First-principles data

| Formula | Symmetry | Method | Result |
|---|---|---|---|
| monoclinic ZnCdN$_4$F$_4$ | C2/m | HSE06+D3(BJ) | computed band gap 6.6 eV |
| tetragonal InGa$_2$ | I4$_1$/amd | HISS | density of states within about 0.4 eV of the Fermi energy 0.377 states/eV per atom |
| VNbMoP3 | R3 | optB86b-vdW | mean atomic volume 15 Å³ per atom |
| monoclinic Li$_2$PbGeSeS$_3$ | Cm | HSE06 | highest Γ-point phonon frequency of the simulation cell 394.7 cm^-1; alloy formation enthalpy from the I$\bar{4}$2m parent compounds Li$_2$PbGeSe$_4$ and Li$_2$PbGeS$_4$ 2.089 meV per atom |